First-principles data

HSE predicts that the (010) surface of SrCa3Zn (Cm) (6.2 Å film) (remark: doubtful: it includes the strain energy of another functional's geometry) has a specific surface energy of 0.51 J m-2.

PET-OMAD-S (machine-learned potential) predicts that the (111) surface plane of cubic titanium antimonide Ti3Sb (No. 221) (d_slab = 9.5 Å) has a specific surface energy of 1.40 J m-2.

r2SCAN+rVV10 gives the (110) surface plane of monoclinic Mg-Ag-Sn compound MgAg8Sn2 (No. 12) (d_slab = 3.9 Å) (remark: doubtful: it includes the strain energy of another functional's geometry) a specific surface energy of 1.10 J m-2.

GGA-PBEsol predicts that the (001) surface plane of cubic calcium technetium fluoride CaTcF6 (No. 225) (d_slab = 8.3 Å) has a specific surface energy of 0.27 J m-2.

GGA-PBEsol predicts that the (11-20) surface plane of rhombohedral Sc-Pt-Al compound ScPt4Al3 (No. 166) (d_slab = 8.6 Å) has a specific surface energy of 1.59 J m-2.

HSE gives the (11-20) surface plane of hexagonal thallium bromide TlBr (No. 194) (d_slab = 11.2 Å) a specific surface energy of 0.11 J m-2.

MACE-MPA-0 (machine-learned potential) predicts that the (001) surface plane of monoclinic indium gallium telluride InGaTe3 (No. 14) (d_slab = 11.0 Å) has a specific surface energy of 0.22 J m-2.

HSE predicts that the (110) surface plane of tetragonal Ta-Nb-Cr-Ru compound TaNbCrRu (No. 99) (d_slab = 10.9 Å) (remark: doubtful: it includes the strain energy of another functional's geometry) has a specific surface energy of 3.23 J m-2.

HISS gives the (100) surface plane of orthorhombic potassium silver fluoride KAgF3 (No. 62) (d_slab = 12.3 Å) (remark: doubtful: it includes the strain energy of another functional's geometry) a specific surface energy of 0.08 J m-2.

HSE predicts that the (100) surface plane of orthorhombic Y-Co-Ga compound Y2Co2Ga (No. 65) (d_slab = 3.7 Å) (remark: doubtful: it includes the strain energy of another functional's geometry) has a specific surface energy of 1.28 J m-2.

BEEF-vdW predicts that the (001) surface plane of tetragonal silver tin selenide Ag4SnSe5 (No. 87) (d_slab = 10.9 Å) (remark: doubtful: it includes the strain energy of another functional's geometry) has a specific surface energy of 0.27 J m-2.

HSE gives the (10-10) surface plane of hexagonal Sc-Pd-Sn compound ScPd2Sn (No. 194) (d_slab = 7.7 Å) (remark: doubtful: it includes the strain energy of another functional's geometry) a specific surface energy of 1.57 J m-2.

optPBE-vdW gives the (101) surface plane of tetragonal Pt-Au compound Pt4Au (No. 87) (d_slab = 10.0 Å) (remark: doubtful: it includes the strain energy of another functional's geometry) a specific surface energy of 1.87 J m-2.

HSEsol predicts that the (010) surface plane of triclinic zirconium titanium silicide ZrTiSi4 (No. 2) (d_slab = 10.0 Å) (remark: doubtful: it includes the strain energy of another functional's geometry) has a specific surface energy of 1.98 J m-2.

GGA-PBEsol gives the (10-10) surface plane of hexagonal Ta-Ru-Fe compound Ta2RuFe3 (No. 194) (d_slab = 4.1 Å) a specific surface energy of 3.31 J m-2.

HSE predicts that the (11-20) surface plane of rhombohedral silver thallium oxide AgTlO2 (No. 166) (d_slab = 12.0 Å) (remark: doubtful: it includes the strain energy of another functional's geometry) has a specific surface energy of 0.52 J m-2.

HSE predicts that the (110) surface of Mo2RhNi (Pmmm) (4.4 Å film) (remark: doubtful: it includes the strain energy of another functional's geometry) has a specific surface energy of 2.49 J m-2.

HSE gives the (100) surface of MgCoGe (P4/nmm) (9.6 Å film) (remark: doubtful: it includes the strain energy of another functional's geometry) a specific surface energy of 1.64 J m-2.

HISS gives the (11-20) surface plane of rhombohedral YAgOSe (No. 166) (d_slab = 3.9 Å) (remark: doubtful: it includes the strain energy of another functional's geometry) a specific surface energy of 0.57 J m-2.

GGA-PBEsol gives the (100) surface plane of D022 MoNi3 (d_slab = 5.3 Å) a specific surface energy of 2.97 J m-2.

r²SCAN predicts that the (11-20) surface plane of trigonal magnesium zinc sulfide MgZnS2 (No. 156) (d_slab = 3.9 Å) has a specific surface energy of 0.48 J m-2.

r²SCAN predicts that the (110) surface plane of tetragonal Mg-Hf compound Mg5Hf3 (No. 123) (d_slab = 4.4 Å) has a specific surface energy of 1.19 J m-2.

GGA-PBEsol gives the (11-20) surface plane of hexagonal lanthanum palladium arsenide LaPdAs (No. 194) (d_slab = 8.7 Å) a specific surface energy of 1.29 J m-2.

CHGNet 0.3.0 (machine-learned potential) predicts that the (11-20) surface plane of trigonal CaMg2AsSb (No. 156) (d_slab = 11.2 Å) has a specific surface energy of 0.36 J m-2.

HSE gives the (010) surface of Sc4S5Se (C2/m) (7.4 Å film) a specific surface energy of 0.66 J m-2.

HSE12 predicts that the (100) surface plane of monoclinic Ta-Mo compound Ta5Mo (No. 12) (d_slab = 9.8 Å) (remark: doubtful: it includes the strain energy of another functional's geometry) has a specific surface energy of 2.69 J m-2.

r²SCAN gives the (001) surface of Al2MoO6 (P42/mnm) (12.9 Å film) a specific surface energy of 1.56 J m-2.

HSE predicts that the (100) surface plane of tetragonal Nb-Au compound Nb2Au (No. 129) (d_slab = 8.4 Å) (remark: doubtful: it includes the strain energy of another functional's geometry) has a specific surface energy of 2.19 J m-2.

MACE-MPA-0 (machine-learned potential) gives the (100) surface plane of tetragonal lanthanum palladium phosphide La2Pd4P3 (No. 119) (d_slab = 8.3 Å) a specific surface energy of 1.21 J m-2.

AM05 gives the (100) surface plane of orthorhombic yttrium niobium nitride YNbN2 (No. 62) (d_slab = 14.0 Å) (remark: doubtful: it includes the strain energy of another functional's geometry) a specific surface energy of 2.82 J m-2.

GGA-PBEsol gives the (10-10) surface plane of hexagonal Mn-Cu-Ga compound MnCuGa (No. 189) (d_slab = 14.1 Å) a specific surface energy of 1.66 J m-2.

r²SCAN predicts that the (100) surface of CsRbBr2F2 (I4mm) (6.2 Å film) has a specific surface energy of 0.31 J m-2.